| compound | symmetry | functional | shear modulus μ [GPa] | modulus of elasticity in tension [GPa] | observed |
|---|---|---|---|---|---|
| CsCeCdSe3 | Cmcm | r²SCAN+rVV10 | 15 | 38 | - |
| monoclinic Zr2TiO6 | No. 15 | r2SCAN | 43 | 120 | - |
| trigonal Ba2LaSnTe2 | No. 164 | r2SCAN | 16 | 42 | - |
| orthorhombic cobalt(II) fluoride | No. 60 | r²SCAN+rVV10 | 33 | 90 | CoF2 (rutile, P42/mnm): shear modulus 39.22 GPa (298 K, Hill average from single-crystal elastic constants, resonance) |
| monoclinic BaLa2MoO6 | No. 4 | r2SCAN | 47 | 127 | - |
| tetragonal VPd2Cu | No. 139 | r2SCAN | 79 | 205 | - |
| cubic Pd2HgPb | No. 225 | r2SCAN | 19 | 54 | - |
| tetragonal Ti3Ir8Ga | No. 123 | r2SCAN | 155.6 | 397 | - |